{"compound": "Lu2Ti2O7", "space_group": "P21", "method": "r²SCAN+U", "formation energy per atom [eV/atom]": -3.64}
{"compound": "RbAgSe2", "space_group": "P4/mbm, #127", "method": "r²SCAN+rVV10", "formation energy per atom [eV/atom]": -0.57}
{"compound": "Mg(OH)Br", "space_group": "P-3m1, #164", "method": "r²SCAN+rVV10", "formation energy per atom [eV/atom]": -1.71}
{"compound": "Sc3SiB5", "space_group": "P-62m, #189", "method": "r²SCAN+rVV10", "formation energy per atom [eV/atom]": -0.85}
{"compound": "AlB2-type ZrB2", "space_group": "P6/mmm", "method": "r²SCAN", "formation energy per atom [eV/atom]": -1.06, "measured": "formation enthalpy -326.6 kJ/mol (AlB2 type (C32))"}
{"compound": "ZnPt3O6", "space_group": "Cmmm, #65", "method": "r²SCAN", "formation energy per atom [eV/atom]": -0.85}
{"compound": "ZrSnTe3", "space_group": "P21/m, #11", "method": "HSE", "formation energy per atom [eV/atom]": -0.71}
{"compound": "LiGa4GeO8", "space_group": "R3m, #160", "method": "r²SCAN", "formation energy per atom [eV/atom]": -1.93}
{"compound": "Tl2HgS2", "space_group": "P-1", "method": "r²SCAN", "formation energy per atom [eV/atom]": -0.33}
{"compound": "SiAs12O20", "space_group": "I-4, #82", "method": "HSE", "formation energy per atom [eV/atom]": -1.33}
{"compound": "NaY2S3", "space_group": "P63/mmc, #194", "method": "r²SCAN", "formation energy per atom [eV/atom]": -2.12}
{"compound": "LaTcO5", "space_group": "I41/amd, #141", "method": "r²SCAN", "formation energy per atom [eV/atom]": -2.31}
{"compound": "Sn4O2IBrF2", "space_group": "Pmna, #53", "method": "r²SCAN", "formation energy per atom [eV/atom]": -1.45}
{"compound": "NaBaGa3N4", "space_group": "P2/m, #10", "method": "r²SCAN", "formation energy per atom [eV/atom]": -0.52}
{"compound": "Sc5Zr3N8", "space_group": "R-3m, #166", "method": "r²SCAN", "formation energy per atom [eV/atom]": -2.13}
{"compound": "BaRh2SnO6", "space_group": "Cmcm, #63", "method": "HSE", "formation energy per atom [eV/atom]": -1.62}
{"compound": "Sc10TaNb9O40", "space_group": "C2", "method": "r²SCAN", "formation energy per atom [eV/atom]": -3.34}
{"compound": "Si3N4", "space_group": "R3c, #161", "method": "r²SCAN", "formation energy per atom [eV/atom]": -1.12, "measured": "Si3N4 (phase not stated): formation enthalpy -787.8 kJ/mol (298.15 K)"}
{"compound": "NbVB2C", "space_group": "R3m, #160", "method": "r²SCAN", "formation energy per atom [eV/atom]": -0.64}
{"compound": "Bi2Se3", "space_group": "C2/m, #12", "method": "HSE06+D3", "formation energy per atom [eV/atom]": -0.36, "measured": "Bi2Se3 (R-3m): formation enthalpy -33.9 kcal/mol (298 K, vapour pressure)"}
{"compound": "Fe4O3F5", "space_group": "Cmcm, #63", "method": "r²SCAN+U", "formation energy per atom [eV/atom]": -2.19}
{"compound": "Ba3TeO6", "space_group": "P21/c, #14", "method": "r²SCAN", "formation energy per atom [eV/atom]": -2.48}
{"compound": "Na6Cu3ZrTi2O12", "space_group": "C2/m, #12", "method": "r²SCAN", "formation energy per atom [eV/atom]": -2.17}
{"compound": "Hf2BiN", "space_group": "P63/mmc, #194", "method": "r²SCAN", "formation energy per atom [eV/atom]": -0.87}